Q: What does rev-vdW-DF2 give for RuCl₂(CO)₂* dissociation into RuCl₂(CO)* and CO* on I-precovered Ru(0001) (4.9 I/nm²) (supercell area of 1.02 nm²) (remark: this method missed its lab check on clean surfaces' barriers; the barrier may be too low, as DFT didn't follow the whole path; it binds differently on the clean surface)?
A: The energy of the transition state less that on the clean surface, both relative to the gas is 2.36 eV.

Q: What does rev-vdW-DF2 give for the reaction Mo(PhEt)2* → Mo(cyclo[C(CHCH3)CHCHCHCHCH])(PhEt)* + H* on Mo(110) precovered with 4.6 CN per nm² (1.75 nm² cell, PhEt: ethylbenzene) (remark: this method missed its lab check on clean surfaces' barriers; it binds differently on the clean surface; the clean surface's cell may differ in width)?
A: The energy of the transition state less that on the clean surface, both relative to the gas is 0.55 eV.